formula  space group  method  remark  total magnetic moment per atom [Bohr magnetons per atom]
tetragonal IrPd2O6  P42/mnm, #136  PBEsol  the magnetic order is undecided  0.00
rhombohedral Bi4InTi3Rb2  R-3m, #166  PBEsol  the magnetic order is undecided  0.04
hexagonal Ni3GeSe2  P63/mmc, #194  r2SCAN  the magnetic order is undecided  0.10
tetragonal NiAcGe  I41md, #109  r2SCAN  -  0.00
rhombohedral ordered Ga3.5Al3.5O9  R32, #155  r2SCAN+rVV10  -  0.00
Ca2Pt  Fm-3m  r2SCAN  -  0.00
tetragonal V15HfO40  I4, #79  r2SCAN+U  the magnetic order is undecided  0.02
rhombohedral AlNaGe  R-3m, #166  r2SCAN  -  0.00
GeSe2  Fd-3m  r2SCAN+rVV10  -  0.00
triclinic Sc16HgSr7Se32  P1, #1  HSEsol  -  0.00
BSCl  P3m1  optB86b-vdW  -  0.00
hexagonal copper(I) arsenide  P63cm, #185  r2SCAN+rVV10  -  0.00
trigonal Zr9Mg3O2  P321, #150  r2SCAN  -  0.00
monoclinic SnHfO4  P2/m, #10  r2SCAN  -  0.00
monoclinic VZr2CrN4  Cm, #8  r2SCAN  -  0.29
rhombohedral Al5In2N4  R3m, #160  r2SCAN  -  0.00
Rb15Ga(BF4)Br12Cl3  R3m  r2SCAN+rVV10  -  0.00
orthorhombic Cu2RbI3  Cmcm, #63  r2SCAN  -  0.00
tetragonal BiPb2Eu  P4/mmm, #123  r2SCAN+rVV10  -  0.00
ScFe2Si2  I4/mmm  r2SCAN  -  0.97
monoclinic GaSr4NaAs2Te3  P21/c, #14  r2SCANh  -  0.00
Sr2TiGeO6  P4/mmm  r2SCAN+rVV10  -  0.00
Ti2InSnC  P3m1  r2SCAN  -  0.00
monoclinic Al2Te5  C2/c, #15  rev-vdW-DF2  -  0.00